First-principles data

[HISS+SOC] Nb10CuRh (C2/m) (remark: doubtful: the cell and its end members may not have kept one structure): energy relative to the composition-weighted average of Nb5Rh and Nb5Cu in their Cmmm forms = 1.455 meV/atom